[PBEsol] orthorhombic GeHf2O6 [C222], external pressure of 1 GPa: largest O–ligand distance in the first coordination shell = 1.927 Å, relative volume change = -1.216 %
[PBEsol] monoclinic ScBiO3 [Cc], under biaxial strain of -3.6% in the (100) plane: largest O–ligand distance in the first coordination shell = 2.418 Å, perpendicular strain ε_⊥ along the (100) normal = 2.560 %